DFT results

Si vacancy near the interface of SiO2 on 4H-SiC(11-20), 4H-SiC side of interface 2, depth 3.8 Å, site with 4 C neighbors
functional: DFT-HSE06
remark: one site in one model; this method missed its lab check
transition level above valence band of amorphous SiO2 (-2/-3): 4.94 eV
transition level below conduction band of amorphous SiO2 (-2/-3): 2.53 eV